- wurtzite gallium(III) nitride in P6$_3$mc, #186, Ga-site Ge paired with Ga-site Li, charge +1, spin 1, about C1 symmetry: r2SCAN on HSE06 geometries total gallium spin population -0.05 electrons, total germanium spin population 0.00 electrons, total lithium spin population 0.05 electrons, total nitrogen spin population 2.00 electrons